{"formula": "Cd₆S₂SeTe₃", "sg": "#8", "xc": "GGA-PBEsol", "formation energy [eV/atom]": -0.44}
{"formula": "CSi₅", "sg": "#156", "xc": "revPBE", "remark": "doubtful: it includes the strain energy of another functional's geometry", "formation energy [eV/atom]": 0.28}
{"formula": "ScSi₂NbO₈", "sg": "#119", "xc": "MACE-MPA-0 (machine-learned potential)", "formation energy [eV/atom]": -2.99}
{"formula": "Pb2SnTiO6", "sg": "P4/mmm", "xc": "SevenNet-l3i5 (machine-learned potential)", "formation energy [eV/atom]": -1.82}
{"formula": "Al₂Sc₅As₇", "sg": "#12", "xc": "GGA-PBE", "formation energy [eV/atom]": -1.01}
{"formula": "Ge₅Si₇", "sg": "#8", "xc": "GGA-PBEsol", "formation energy [eV/atom]": 0.01}
{"formula": "Hf3ZrS8", "sg": "P-3m1", "xc": "rev-vdW-DF2", "remark": "doubtful: it includes the strain energy of another functional's geometry", "formation energy [eV/atom]": -1.79}
{"formula": "CrAgK₂F₆", "sg": "#225", "xc": "PBE+U", "formation energy [eV/atom]": -2.74}
{"formula": "BiScO₃", "sg": "#8", "xc": "GGA-PBEsol", "remark": "doubtful: it includes the strain energy of another functional's geometry", "formation energy [eV/atom]": -2.33}
{"formula": "ordered SnHf₀.₅Ti₀.₅O₃", "sg": "#123", "xc": "GGA-PBEsol", "formation energy [eV/atom]": -2.41}
{"formula": "BiKF₄", "sg": "#65", "xc": "SevenNet-l3i5 (machine-learned potential)", "formation energy [eV/atom]": -2.59}
{"formula": "TiScO₃", "sg": "#167", "xc": "LDA", "formation energy [eV/atom]": -3.39}